Computed values

r²SCAN predicts that YbCr$_{2}$Al$_{20}$ (Fd$\bar{3}$m) has an electrons per atom (filled shells, Al 3p) of 2.1 and a band centre from the Fermi level (filled shells, Al 3p) of -4.39 eV.
r²SCAN gives LaMgIrZn$_{2}$ (Imm2) an electrons per atom (filled shells, La 5d) of 2.5, a band centre from the Fermi level (filled shells, La 5d) of -2.66 eV, an electrons per atom (filled shells, La 4f) of 0.2, a band centre from the Fermi level (filled shells, La 4f) of -1.78 eV, an electrons per atom (filled shells, Ir 5d) of 8.4 and a band centre from the Fermi level (filled shells, Ir 5d) of -2.47 eV.